At the r2SCAN+rVV10 level, a gain peak (mostly the antisymmetric Ge-H stretch of GeH3 bonded to Si) in the infrared difference spectrum (after less before, reacting groups only, field normal to the surface, 20 cm-1 line width) of the step GeH4(g) → GeH3* + H* (at the two atoms of one dimer (bare Si and bare Si)) on silicon (001) (clean, 2x1 reconstruction) (2.4 nm² cell) (remark: not checked against measurements; the product may have lower forms) shows an infrared intensity gained (per cell, as that of one line of the same height) of 25 km/mol.
According to r2SCAN+rVV10, a gain peak (mostly the O-H stretch of OH bonded to Hf and O) in the infrared difference spectrum (after less before, reacting groups only, field normal to the surface, 20 cm-1 line width) of the step O-HfCl3* + H2O2 → O-HfCl2(OOH)* + HCl (earlier: HfCl4 binds at O-H and loses Cl as HCl) on (101)-oriented alpha-cristobalite SiO2 with 4.9 Q3 Si-OH surface sites per nm² (1.6 nm² cell) (remark: not checked against measurements; the product may have lower forms) has an infrared intensity gained (per cell, as that of one line of the same height) of 49 km/mol.
According to r2SCAN+rVV10, a gain peak (mostly the C-H stretch of CH3 bonded to N; the highest in wavenumber of 3 such) in the infrared difference spectrum (after less before, reacting groups only, field normal to the surface, 20 cm-1 line width) of the step SiMe3(NMe2) → SiMe3* + NMe2* on uncovered MgO(100) (1.4 nm² cell) (remark: not checked against measurements; the product may have lower forms) has an infrared intensity gained (per cell, as that of one line of the same height) of 5.4 km/mol.
According to r2SCAN+rVV10, a gain peak (mostly the Ge-H stretch of GeH bonded to Ge and two Si) in the infrared difference spectrum (after less before, reacting groups only, field normal to the surface, 20 cm-1 line width) of the step O-H* + Hf(NMe2)4 → O-Hf(NMe2)3* + HNMe2 on Si0.5Ge0.5(100) with OH on the Si atom and H on the Ge atom of every dimer, alternating sides along the row (1.2 nm² cell) (remark: not checked against measurements; one random arrangement of the alloy; the product may have lower forms) has an infrared intensity gained (per cell, as that of one line of the same height) of 31 km/mol.
According to r2SCAN+rVV10, a gain peak (mostly the C-H stretch of CH bonded to two C and N) in the infrared difference spectrum (after less before, reacting groups only, field normal to the surface, 20 cm-1 line width) of the step SiH3(NiPr2) → SiH3* + NiPr2* on bare Mo(110) (1.1 nm² cell) (remark: not checked against measurements; the product may have lower forms) has an infrared intensity gained (per cell, as that of one line of the same height) of 83 km/mol.
According to r2SCAN+rVV10, a gain peak (mostly the O-H stretch of hydrogen-bonded OH bonded to Si; the 3rd highest in wavenumber of 3 such) in the infrared difference spectrum (after less before, reacting groups only, field normal to the surface, 20 cm-1 line width) of the step O-H* + HfCl4 → O-HfCl3* + HCl on fully OH-covered Si-face 4H-SiC(0001) surface (one OH on each surface Si) (1.0 nm² cell) (remark: not checked against measurements; an idealized termination; the product may have lower forms) has an infrared intensity gained (per cell, as that of one line of the same height) of 220 km/mol.
At the r2SCAN+rVV10 level, a gain peak (mostly the O-H stretch of weakly hydrogen-bonded OH bonded to two Zr) in the infrared difference spectrum (after less before, reacting groups only, field normal to the surface, 20 cm-1 line width) of the step O-H* + HfCl4 → O-HfCl3* + HCl on hydroxylated monoclinic ZrO2(001), with 7.5 bridging OH per nm² (1.1 nm² cell) (remark: not checked against measurements; the product may have lower forms) shows an infrared intensity gained (per cell, as that of one line of the same height) of 65 km/mol.
At the r2SCAN+rVV10 level, a gain peak (mostly the C-O stretch of CO bonded to Mo; the lower in wavenumber of 2 such) in the infrared difference spectrum (after less before, reacting groups only, field normal to the surface, 20 cm-1 line width) of the step Mo(CO)6 → Mo(CO)5* + CO* on W(110) with no preadsorbed species (1.1 nm² cell) (remark: not checked against measurements; the product may have lower forms) shows an infrared intensity gained (per cell, as that of one line of the same height) of 44 km/mol.
According to r2SCAN+rVV10, a gain peak (mostly the O-H stretch of hydrogen-bonded OH bonded to Hf and Zn) in the infrared difference spectrum (after less before, reacting groups only, field normal to the surface, 20 cm-1 line width) of the step O-H* + HfCl4 → O-HfCl3* + HCl on hydroxylated (0001) surface of wurtzite ZnO with 5.6 bridging OH groups per nm² (1.1 nm² cell) (remark: not checked against measurements; the slab has an unscreened polarization field; the product may have lower forms) has an infrared intensity gained (per cell, as that of one line of the same height) of 20 km/mol.
At the r2SCAN+rVV10 level, a gain peak (mostly the umbrella of CH3 bonded to three Ru) in the infrared difference spectrum (after less before, reacting groups only, field normal to the surface, 20 cm-1 line width) of the step SiMe3* → SiMe2* + Me* (earlier: SiMe3(NMe2) dissociates at its bond to NMe2) on Ru(0001) with no preadsorbed species (1.0 nm² cell) (remark: not checked against measurements; the product may have lower forms) shows an infrared intensity gained (per cell, as that of one line of the same height) of 8.5 km/mol.
At the r2SCAN+rVV10 level, a gain peak (mostly the O-H stretch of hydrogen-bonded OH bonded to two Hf; the lower in wavenumber of 2 such) in the infrared difference spectrum (after less before, reacting groups only, field normal to the surface, 20 cm-1 line width) of the step O-H* + Si(nPr)Cl3 → O-Si(nPr)Cl2* + HCl on hydroxylated monoclinic HfO2(-111), with 2.3 terminal OH and 2.3 bridging OH per nm² (1.3 nm² cell) (remark: not checked against measurements; the product may have lower forms) shows an infrared intensity gained (per cell, as that of one line of the same height) of 18 km/mol.